{"compound": "SrTe₂", "space_group": "#140", "method": "r2SCAN+U+rVV10", "D_calc [g/cc]": 5.51, "decomposition energy (negative if stable) [meV/atom]": 13}